Computed values

Formula  Case  Functional  Remark  Initial-state In 1s core-level binding energy shift relative to the In average in the defect-free film [eV]  Initial-state In 1s core-level binding energy shift relative to the same atom in the defect-free structure [eV]
a-InGaZnO₄ cooled at a rate of 270 × 10¹² K/s  In atom (bonded to 6 O; 3.89 Å from the defect) at an O vacancy (charge 0; the missing O was bonded to 1 In, 1 Ga and 2 Zn; nearest metals Ga at 1.7 Å, In at 1.8 Å, Zn at 2.5 Å, Zn at 2.6 Å and Ga at 3.4 Å)  DFT-r2SCAN  not checked against measurements; a learned potential made the glass; with the core hole its sign may differ  -0.52  -0.04